Simulation summary

When the reaction [C4H9S]* + ZnEt2 → Et* + [C4H9S]ZnEt (ZnEt2 = diethylzinc) at a full inhibitor layer of butanethiol (bound by BuSH + OH* → C4H9S* + H2O; 3.3 per nm²), less one molecule per cell, on amorphous HfO₂ with 6.7 OH per 100 Å² of surface (cell footprint 1.19 nm², gas pressure set to 10 Pa) is calculated with transition-state theory on r2SCAN+rVV10 (remark: not checked against measurements; one patch of a glass that a learned potential made; with estimated vibrations), the log10 of the prefactor of the reaction from the adsorbed state in s⁻¹ at 250 °C is 12.1 and the log k (base 10, k in s⁻¹) for the surface reaction from the adsorbed state at 250 °C is 3.7. We ran transition-state theory on r2SCAN+rVV10 on the reaction [C2H3O2]* + WF6 → F* + [C2H3O2]WF5* at a full inhibitor layer of acetic acid (bound by AcOH → C2H3O2* + ½ H2; 7.4 per nm²) on W(110) (clean surface) (cell footprint 1.48 nm², gas pressure set to 10 Pa) (remark: not checked against measurements; a higher saddle may lie on the way; its electronic state is in doubt; the adsorbed precursor is ionized, so this holds only at about one per cell; with estimated vibrations) and found that its log10 of the prefactor of the reaction from the adsorbed state in s⁻¹ at 400 °C is 11.0 and its log k (base 10, k in s⁻¹) for the surface reaction from the adsorbed state at 400 °C is -11.6. When the reaction Si(NCO)4 → Si(NCO)3* + NCO* at a full inhibitor layer of butanethiol (bound by BuSH → C4H9S* + ½ H2; 6.1 per nm²), less one molecule per cell, on Cu(111) (clean surface) (cell footprint 1.48 nm², gas pressure set to 10 Pa) is calculated with transition-state theory on r2SCAN+rVV10 (remark: not checked against measurements; a higher saddle may lie on the way; from a constrained structure, not a true saddle; with estimated vibrations), the log10 of the prefactor of the reaction from the adsorbed state in s⁻¹ at 250 °C is 11.8 and the log k (base 10, k in s⁻¹) for the surface reaction from the adsorbed state at 250 °C is -13.0. We ran transition-state theory on r2SCAN+rVV10 on the reaction CoCp2 → Co(C5H5)* + C5H5* (CoCp2 = bis(cyclopentadienyl)cobalt) on bare TiN(100) surface (cell footprint 1.16 nm², gas pressure set to 10 Pa) (remark: this method missed its lab check on sticking probabilities; a higher saddle may lie on the way; a lower path may exist; a structure isn't fully relaxed) and found that its log10 of the prefactor of the reaction from the adsorbed state in s⁻¹ at 250 °C is 12.7. When the reaction [C5H14NSi]* + Ru(EtCp)(NC4H4) → EtCp* + [C5H14NSi]Ru(NC4H4)* (Ru(EtCp)(NC4H4) = (ethylcyclopentadienyl)(pyrrolyl)ruthenium) at a full inhibitor layer of (dimethylamino)trimethylsilane (bound by SiMe3(NMe2) → SiC5H14N* + ½ H2; 1.9 per nm²) on Ru(0001) (clean surface) (cell footprint 1.57 nm², gas pressure set to 10 Pa) is calculated with transition-state theory on r2SCAN+rVV10 (remark: not checked against measurements; from a constrained structure, not a true saddle; with estimated vibrations), the log10 of the prefactor of the reaction from the adsorbed state in s⁻¹ at 250 °C is 12.9.